r²SCAN+D3(BJ) run on IrNiSe4 (iridium nickel selenide) (C2/m), isolated sheet, 1 layer finished: formation energy from the elements = -0.18 eV atom⁻¹